Simulation summary

[PET-OMat-S (machine-learned potential)] InS2Se2Ta2 (space group Cm): formation energy = -0.86 eV/atom
[HSE06] CaCu2GeS2Te2 (space group P1): calculated bandgap energy = 1.64 eV